First-principles data

Calculations on TaWMoN$_{3}$ in R3 (-1.5% equibiaxial strain in (0001)) with PBE (remark: without LO-TO splitting) yield a highest zone-center phonon frequency of 562 cm-1.
Calculations on HfTa$_{2}$NbO$_{8}$ in Imm2 with PBE yield a volume of 12.2 Å³/atom.
Calculations on Hf$_{3}$Mn in P4/mmm with PBE yield a formation energy of -0.04 eV/atom.
Calculations on ScGe$_{2}$SbTe$_{5}$ in P3m1 with GLLB-SC yield a mean electron effective mass of 0.67 m_e.
With PET-OMAD-S (machine-learned potential), we obtain for TlAlF4 in P4/mmm (+3% uniaxial strain along [001]) an energy relative to the unstrained cell of 2.726 meV/atom and a uniaxial stress, positive in tension of 2.054 GPa.
With PBE, we obtain for ScGaO$_{3}$ in P6$_{3}$/mmc a density of 4.746 g/cm³, a mean distance to the nearest neighbour of 1.992 Å, a lattice constant a of 3.324 Å, a lattice constant c of 11.89 Å and a mean distance from the Sc site to its 6 nearest neighbours of 2.161 Å.
With AM05, we obtain for rutile GeO2 in P42/mnm (+1% biaxial strain in the (001) plane) a theoretical smallest direct gap of 0.836 eV. Experimentally, unstrained GeO2 (rutile, P42/mnm) has a band gap of 4.68 eV.
Calculations on tetragonal WO3 in P4/ncc with PBE (remark: doubtful: it includes the strain energy of another functional's geometry) yield an energy relative to the P21/c structure of 2.09 meV/atom.